Simulation summary

At the SevenNet-0+D3(BJ) (machine-learned potential) level, tetragonal CsF6KLuNa (I-4) shows a heat of formation of -3.41 eV atom⁻¹.

According to PBEsol+U+D3(BJ)-ATM, tetragonal Cu2LuO2S2Sc (P4mm) has a Debye temperature from elastic wave velocities of 329.8 K.